An O atom (neighbours Ga at 1.76 Å (which has 4 O), In at 1.99 Å (4 O); 3.55 Å from the defect) at an O vacancy holding one H (charge -1; as H on metal; the missing O was bonded to 2 In and 1 Zn; nearest metals In at 1.9 Å, Zn at 2.2 Å, In at 2.2 Å, Ga at 3.3 Å and Ga at 3.6 Å) in InGaZnO4 (amorphous) was studied in HSE06 ΔSCF on r2SCAN geometries (remark: not checked against measurements; a learned potential made the glass; it may ionize in a larger cell; metals trap two of the electrons, and in HSE06 such forms are almost never as stable as charge +1; includes a lasting rearrangement of the glass; without the cell's charged background, about 0.2 eV higher per unit of positive charge), where its core-level O 1s binding-energy shift (relative to its element's mean in the defect-free film) equals -0.95 eV.

An O atom (bonded to 3 Hf at 1.99 to 2.61 Å and 1 Ag at 2.35 Å; bonded to the added Ag; 1.2 Å into the amorphous HfO2 from the interface) at interstitial Ag (charge +1; 0.5 Å into the amorphous In3GaZn2O8 from the interface) in a stack of a-HfO2 on a-In3GaZn2O8 was studied in r2SCAN ΔSCF on HSE06 geometries (remark: atoms' shifts narrowly missed their lab check; one small model of the interface; includes a wider rearrangement of the stack; atoms move off their sites; includes this model's interface dipole), where its core-level O 1s binding-energy shift (relative to the mean line inside the amorphous In3GaZn2O8 without the defect) equals 0.01 eV.

An O atom (bonded to C and Hf; accepting an H bond from O; one of 4 alike) of intact adsorbed Hf(OEt)4 on hydroxyl-terminated α-Al2O3(0001) at a bridging OH coverage of 15.3 nm⁻² (coverage = 0.73/nm2) was studied in HSE06 ΔSCF on r2SCAN+rVV10 geometries (remark: not checked against measurements), where its core-level O 1s binding-energy shift (relative to O bonded to C and Hf in gaseous Hf(OEt)4) equals -0.79 eV.

Within LAK ΔSCF on r2SCAN geometries, an O atom (of a hydroxyl; neighbours Zn at 1.96 Å (which has 4 O), Zn at 1.97 Å (4 O); H at 0.967 Å; 0.97 Å from the defect) at interstitial H (charge -1; as a hydroxyl; nearest metals Zn at 2.4 Å, Zn at 2.4 Å, Zn at 2.6 Å, Zn at 2.8 Å and Zn at 2.9 Å) in amorphous In-Zn mixed oxide with a molar In-to-Zn ratio of 1:5 (remark: a learned potential made the glass; it may ionize in a larger cell; metals trap two of the electrons, and in HSE06 such forms are almost never as stable as charge +1; includes a lasting rearrangement of the glass; without the cell's charged background, about 0.2 eV higher per unit of positive charge) is found to have a core-level O 1s binding-energy shift (relative to its element's mean in the defect-free film) of 1.47 eV.

Within PBEsol ΔSCF on r2SCAN geometries, a nearest-neighbor V_O–S_O pair in zincite (zinc monoxide) (charge 0, atom: O with 4 Zn at 1.96 to 1.97 Å, 3.3 Å from the defect) (remark: such values missed their lab check) is found to have a core-level O 1s binding-energy shift (relative to the perfect crystal) of -0.04 eV.

An O atom (in C2H7HfO3Zn; bonded to Zn and Hf; accepting an H bond from O) of the adsorbed product of the step Hf-O-H* + ZnEt2 → Hf-O-ZnEt* + C2H6 (earlier: HfCl4 binds at O-H and loses Cl as HCl, then H2O replaces the grafted group's Cl with OH, releasing HCl (three times)) on α-cristobalite SiO2(101) with 4.9 single silanols per nm² (coverage 0.61 per nm²) was studied in r2SCAN ΔSCF on r2SCAN+rVV10 geometries (remark: not checked against measurements; the product may have lower forms), where its core-level O 1s binding-energy shift (relative to O bonded to 2 H in gaseous H2O) equals -3.96 eV, its initial-state part of the O 1s shift (relative to O bonded to 2 H in gaseous H2O) equals -0.39 eV and its final-state (screening) part of the O 1s shift (relative to O bonded to 2 H in gaseous H2O) equals -3.57 eV.

Within LAK ΔSCF on r2SCAN geometries, an O atom (neighbours Zn at 1.96 Å (which has 4 O), Zn at 2.03 Å (4 O), Zn at 2.05 Å (4 O), Zn at 2.10 Å (4 O)) in amorphous Ga-Zn mixed oxide with a molar Ga-to-Zn ratio of 1:5 (defect-free, melt-quenched sample 2) (remark: not checked against measurements; a learned potential made the glass) is found to have a core-level O 1s binding-energy shift (relative to its element's mean in the defect-free film) of -0.19 eV.

Within LAK ΔSCF on r2SCAN geometries, an O atom (neighbours Ga at 1.85 Å (which has 4 O), Zn at 1.99 Å (4 O), Zn at 2.06 Å (4 O), Zn at 2.40 Å (4 O); 2.82 Å from the defect) at an O vacancy (charge 0; the missing O was bonded to 2 Ga and 1 Zn; nearest metals Ga at 1.4 Å, Ga at 1.6 Å, Zn at 1.7 Å, Ga at 3.1 Å and Ga at 3.5 Å) in amorphous In-Ga-Zn-O (In:Ga:Zn = 1:1:4) (remark: not checked against measurements; a learned potential made the glass) is found to have a core-level O 1s binding-energy shift (relative to its element's mean in the defect-free film) of 0.03 eV.

Within PBEsol ΔSCF on r2SCAN+rVV10 geometries, an O atom (bonded to C and Si, and to Mo of the surface) of intact adsorbed SiMe3(OMe) on bare Mo(110) surface (coverage = 0.89/nm2) (remark: not checked against measurements) is found to have a core-level O 1s binding-energy shift (relative to O bonded to C and Si in gaseous SiMe3(OMe), after adding the adsorbate-free surface's work function) of 0.12 eV.

Within HSE06 ΔSCF, an O atom (bonded to 2 Si at 1.64 to 1.65 Å with an angle of 144°; 1.6 Å from the defect's centre; at the Si/SiO2 interface at the channel's lower face) at a Si dangling bond (backed by two Si and one O) (charge 0; spin moment 1 μB; 0.5 Å into the Si from the Si/SiO2 interface at the channel's lower face) in a stack of Al-doped HfO2/SiO2/Si(001) (remark: atoms' shifts narrowly missed their lab check; one small model of the interface; the mean of any spin-split line) is found to have a core-level O 1s binding-energy shift (relative to the mean line inside the amorphous SiO2 on the channel's upper face without the defect) of -1.01 eV.

Within HSE06 ΔSCF on r2SCAN geometries, an O atom (neighbours Ga at 1.79 Å (which has 4 O), Zn at 2.02 Å (4 O), In at 2.14 Å (5 O); H at 2.22 Å; 2.22 Å from the defect) at interstitial H (charge -1; as H on metal; nearest metals Ga at 1.5 Å, Zn at 1.7 Å, Ga at 2.9 Å, Ga at 3.3 Å and Ga at 3.4 Å) in amorphous In-Ga-Zn-O (In:Ga:Zn = 1:4:1) (remark: not checked against measurements; a learned potential made the glass; usually not the lowest form at this charge; without the cell's charged background, about 0.2 eV higher per unit of positive charge) is found to have a core-level O 1s binding-energy shift (relative to its element's mean in the defect-free film) of -0.85 eV.

Within PBEsol ΔSCF on HSE06 geometries, an O atom (bonded to 1 Si at 1.71 Å and 3 Hf at 2.27 to 2.33 Å; 2.0 Å into the amorphous HfO2 from the SiO2/HfO2 interface nearest the channel's upper face) in a stack of HfO2/SiO2/Si0.75Ge0.25(001) (channel strained to Si) (remark: atoms' shifts narrowly missed their lab check; one small model of the interface; the alloy is an ordered stand-in; a final state kept from drawing electrons into an empty level; includes this model's interface dipole) is found to have a core-level O 1s binding-energy shift (relative to the mean line inside the amorphous SiO2 on the channel's upper face) of -0.27 eV, an initial-state part of the O 1s shift (relative to the mean line inside the amorphous SiO2 on the channel's upper face) of 0.60 eV and a final-state (screening) part of the O 1s shift (relative to the mean line inside the amorphous SiO2 on the channel's upper face) of -0.87 eV.

Within LAK ΔSCF on r2SCAN geometries, an O atom (neighbours Ga at 1.83 Å (which has 4 O), Ga at 1.94 Å (5 O), Ga at 2.00 Å (5 O)) in amorphous Ga-Zn oxide (Ga:Zn = 1:1) (defect-free, quenched sample 1) (remark: not checked against measurements; a learned potential made the glass) is found to have a core-level O 1s binding-energy shift (relative to its element's mean in the defect-free film) of -0.02 eV.

Within PBEsol ΔSCF on HSE06 geometries, an O atom (bonded to 2 Al at 1.84 to 1.85 Å and 1 In at 2.13 Å; 3.7 Å from the defect's centre; 1.6 Å into the amorphous Al2O3 from the interface) at an O vacancy with added 2 H (charge +4; 0.3 Å into the amorphous InGaZn4O7 from the interface) in a stack of a-Al2O3 on a-InGaZn4O7 (remark: atoms' shifts narrowly missed their lab check; one small model of the interface; includes a wider rearrangement of the stack; atoms move off their sites; the passivant doesn't stay bonded at the defect; includes this model's interface dipole) is found to have a core-level O 1s binding-energy shift (relative to the mean line inside the amorphous InGaZn4O7 without the defect) of 1.02 eV, an initial-state part of the O 1s shift (relative to the mean line inside the amorphous InGaZn4O7 without the defect) of 0.25 eV and a final-state (screening) part of the O 1s shift (relative to the mean line inside the amorphous InGaZn4O7 without the defect) of 0.77 eV.

Al on Si's site in Si2N2O [Cmc21] (charge -1, atom: O with 1 Si at 1.58 Å and 1 Al at 1.72 Å, 1.7 Å from the defect) was studied in HSE06 ΔSCF on r2SCAN geometries (remark: such values missed their lab check), where its core-level O 1s binding-energy shift (relative to the perfect crystal) equals -1.80 eV.

An O atom (bonded to H and C, and to Hf of the surface; donating an H bond to O) of intact adsorbed iPrOH on bare (-111) surface of monoclinic HfO2 (coverage = 0.76/nm2) was studied in HSE06 ΔSCF on r2SCAN+rVV10 geometries (remark: not checked against measurements), where its core-level O 1s binding-energy shift (relative to O bonded to H and C in gaseous iPrOH) equals -0.81 eV.

Within HSE06 ΔSCF, an O atom (bonded to 2 Si at 1.62 to 1.65 Å with an angle of 137°; 2.2 Å from the defect's centre; 1.9 Å into the amorphous SiO2 from the interface) at a Si dangling bond (backed by three O) with added Cl (charge 0; 2.9 Å into the amorphous SiO2 from the interface) in a stack of SiO2/Si(001) (remark: atoms' shifts narrowly missed their lab check; one small model of the interface) is found to have a core-level O 1s binding-energy shift (relative to the same atom without the defect) of 0.32 eV.

An O atom (of a hydroxyl; neighbours Ga at 2.07 Å (which has 5 O), In at 2.21 Å (6 O), In at 2.46 Å (5 O); H at 0.986 Å; 0.99 Å from the defect) at interstitial H (charge -1; as a hydroxyl; nearest metals Ga at 2.5 Å, In at 2.7 Å, Ga at 2.8 Å, In at 3.0 Å and Zn at 3.1 Å) in amorphous In-Ga-Zn-O (In:Ga:Zn = 1:1:2) was studied in r2SCAN ΔSCF (remark: a learned potential made the glass; the structure isn't a minimum in HSE06; metals trap two of the electrons, and in HSE06 such forms are almost never as stable as charge +1; includes a lasting rearrangement of the glass; without the cell's charged background, about 0.2 eV higher per unit of positive charge), where its core-level O 1s binding-energy shift (relative to its element's mean in the defect-free film) equals 1.29 eV.

An O atom (neighbours Zn at 1.98 Å (which has 4 O), In at 2.14 Å (5 O), In at 2.20 Å (5 O), In at 2.27 Å (6 O); 2.69 Å from the defect) at an O vacancy holding one H (charge +1; as H on metal; the missing O was bonded to 3 In and 1 Ga; nearest metals Ga at 1.8 Å, In at 2.2 Å, In at 2.3 Å, In at 2.3 Å and In at 3.4 Å) in amorphous In-Ga-Zn-O (In:Ga:Zn = 5:1:3) was studied in r2SCAN ΔSCF (remark: not checked against measurements; a learned potential made the glass; without the cell's charged background, about 0.2 eV higher per unit of positive charge), where its core-level O 1s binding-energy shift (relative to its element's mean in the defect-free film) equals 0.11 eV.

The point defect Sn_La in hexagonal lanthanum(III) oxide [#164] (charge +1, on the O site with 4 La at 2.37 to 2.45 Å, atom: O with 1 Sn at 2.19 Å and 4 La at 2.61 to 2.86 Å, 2.2 Å from the defect) was studied in r2SCAN ΔSCF (remark: such values missed their lab check), where its core-level O 1s binding-energy shift (relative to the same site in the perfect crystal) equals 0.54 eV, its core-level O 1s binding-energy shift (relative to the mean over O's sites in the perfect crystal) equals 0.28 eV, its initial-state part of the O 1s shift (relative to the same site in the perfect crystal) equals 0.47 eV and its final-state (screening) part of the O 1s shift (relative to the same site in the perfect crystal) equals 0.07 eV.

An O atom (bonded to C; one of 2 alike) of intact adsorbed CoCp(CO)2 on clean NiSi(010) (Pnma setting, b the shortest axis) (coverage = 0.89/nm2) was studied in PBEsol ΔSCF on r2SCAN+rVV10 geometries (remark: not checked against measurements; the thin slab distorts; the surface is metastable, as it has a lower form; partly dissociated, with a bond stretched by over 18%; a bond of the surface opens), where its core-level O 1s binding-energy shift (relative to O bonded to C in gaseous CoCp(CO)2, after adding the adsorbate-free surface's work function) equals -2.88 eV.

Within PBEsol ΔSCF on r2SCAN+rVV10 geometries, an O atom (in C2H3O2; bonded to C, and to Zr of the surface) of reacted acetic acid (split into C2H3O2 (on Zr) and H (on O)) on hydroxylated monoclinic ZrO2(-111), with 4.5 bridging OH per nm² (coverage 0.75 per nm²) (remark: not checked against measurements; other products may be lower) is found to have a core-level O 1s binding-energy shift (relative to O bonded to C in gaseous AcOH) of -1.79 eV.

Within r2SCAN ΔSCF, Zr on Ti's site in rutile TiO2 [P42/mnm] (charge 0, atom: O with 2 Ti at 1.93 to 1.95 Å and 1 Zr at 2.07 Å, 2.1 Å from the defect) (remark: such values missed their lab check) is found to have a core-level O 1s binding-energy shift (relative to the perfect crystal) of 0.01 eV, an initial-state part of the O 1s shift (relative to the perfect crystal) of -0.14 eV and a final-state (screening) part of the O 1s shift (relative to the perfect crystal) of 0.15 eV.

The point defect Ga_Sn in rutile tin(IV) oxide (charge -1, atom: O with 1 Ga at 2.01 Å and 2 Sn at 2.03 to 2.05 Å, 2.0 Å from the defect) was studied in r2SCAN ΔSCF (remark: such values missed their lab check), where its core-level O 1s binding-energy shift (relative to the perfect crystal) equals -0.76 eV, its initial-state part of the O 1s shift (relative to the perfect crystal) equals -0.74 eV and its final-state (screening) part of the O 1s shift (relative to the perfect crystal) equals -0.02 eV.

Within r2SCAN ΔSCF on r2SCAN+rVV10 geometries, an O atom (bonded to Ru, and to Ti of the surface; one of 2 alike) of intact adsorbed RuO4 on bare, unpassivated (001) surface of the C54 polymorph of TiSi2 (coverage = 0.64/nm2) (remark: not checked against measurements; the thin slab distorts; the surface is metastable, as it has a lower form; partly dissociated, with a bond stretched by over 18%; at best metastable, as a reacted form is lower; a bond of the surface opens) is found to have a core-level O 1s binding-energy shift (relative to O bonded to Ru in gaseous RuO4, after adding the adsorbate-free surface's work function) of -6.34 eV, an initial-state part of the O 1s shift (relative to O bonded to Ru in gaseous RuO4, after adding the adsorbate-free surface's work function) of -3.44 eV and a final-state (screening) part of the O 1s shift (relative to O bonded to Ru in gaseous RuO4, after adding the adsorbate-free surface's work function) of -2.90 eV.

A random atom in Ga2O3 (amorphous) (defect-free) was studied in LAK ΔSCF on r2SCAN geometries (remark: not checked against measurements; a learned potential made the glass), where its core-level O 1s binding-energy shift (relative to its element's mean in the defect-free film, mean over 32 sites) equals -0.02 eV, its core-level O 1s binding-energy shift (relative to its element's mean in the defect-free film, lowest of 32 sites) equals -1.10 eV, its core-level O 1s binding-energy shift (relative to its element's mean in the defect-free film, highest of 32 sites) equals 0.55 eV, its scatter (1σ) of the core-level O 1s binding-energy shift (over 32 sites) equals 0.41 eV, its core-level O 1s binding-energy shift (relative to its element's mean in the defect-free film, mean over the 28 sites where it's bonded to 3 Ga) equals -0.02 eV and its core-level O 1s binding-energy shift (relative to its element's mean in the defect-free film, mean over the 4 sites where it's bonded to 4 Ga) equals -0.03 eV.

An O atom (bonded to 5 Ti at 2.08 to 2.33 Å; 0.1 Å from the defect's centre; in the electrode's outer plane) at an N vacancy (in the electrode's outer plane) in a stack of (010)-oriented monoclinic ZrO2 between two (001)-oriented TiN electrodes with O added at an areal density of 5.5 nm⁻² was studied in PBEsol ΔSCF on r2SCAN geometries (remark: atoms' shifts narrowly missed their lab check; one small model of the interface; includes a wider rearrangement of the stack; atoms move off their sites; the shift's zero is unsure by a few tenths of an eV), where its core-level O 1s binding-energy shift (relative to the mean line 3 to 5.5 Å from the metal in the monoclinic ZrO2(010) without the defect) equals -0.05 eV, its initial-state part of the O 1s shift (relative to the mean line 3 to 5.5 Å from the metal in the monoclinic ZrO2(010) without the defect) equals 0.75 eV and its final-state (screening) part of the O 1s shift (relative to the mean line 3 to 5.5 Å from the metal in the monoclinic ZrO2(010) without the defect) equals -0.80 eV.

An O atom (bonded to 1 H at 0.96 Å and 2 Hf at 2.12 to 2.18 Å; 1.2 Å into the amorphous HfO2 from the interface) in a stack of amorphous HfO2 film on a monolayer of MoS2 was studied in r2SCAN ΔSCF on HSE06+D3(BJ) geometries (remark: atoms' shifts narrowly missed their lab check; one small model of the interface), where its core-level O 1s binding-energy shift (relative to the mean line inside the amorphous HfO2) equals 1.56 eV.

An O atom (neighbours Ga at 1.83 Å (which has 4 O), In at 2.19 Å (6 O), In at 2.24 Å (6 O), Zn at 2.33 Å (5 O)) in amorphous In-Ga-Zn oxide (In:Ga:Zn = 4:2:3) (defect-free, quenched sample 3) was studied in HSE06 ΔSCF on r2SCAN geometries (remark: not checked against measurements; a learned potential made the glass), where its core-level O 1s binding-energy shift (relative to its element's mean in the defect-free film) equals 0.07 eV.

Within LAK ΔSCF on r2SCAN geometries, an O atom (neighbours Ga at 1.86 Å (which has 4 O), Ga at 1.90 Å (4 O), In at 2.19 Å (5 O); 2.61 Å from the defect) at interstitial H (charge -1; as H on metal; nearest metals Zn at 1.7 Å, Ga at 1.7 Å, Zn at 2.3 Å, Zn at 2.7 Å and Ga at 3.1 Å) in amorphous In-Ga-Zn oxide (In:Ga:Zn = 4:1:1) (remark: not checked against measurements; a learned potential made the glass; usually not the lowest form at this charge; without the cell's charged background, about 0.2 eV higher per unit of positive charge) is found to have a core-level O 1s binding-energy shift (relative to its element's mean in the defect-free film) of 0.36 eV.

An O atom (bonded to 1 Si at 1.65 Å and 2 Hf at 2.09 to 2.12 Å; 2.4 Å from the defect's centre; 0.2 Å into the monoclinic HfO2 from the interface) at an O vacancy (charge 0; 2.6 Å into the monoclinic HfO2 from the interface) in a stack of monoclinic HfO2(001) on amorphous SiO2 was studied in r2SCAN ΔSCF on HSE06 geometries (remark: atoms' shifts narrowly missed their lab check; one small model of the interface), where its core-level O 1s binding-energy shift (relative to the same atom without the defect) equals 0.08 eV.

An O atom (neighbours Ga at 1.92 Å (which has 5 O), In at 2.05 Å (5 O), In at 2.12 Å (6 O)) in amorphous In-Ga-Zn-O (In:Ga:Zn = 2:2:1) (defect-free, melt-quenched sample 4) was studied in r2SCAN ΔSCF (remark: not checked against measurements; a learned potential made the glass), where its core-level O 1s binding-energy shift (relative to its element's mean in the defect-free film) equals -0.56 eV.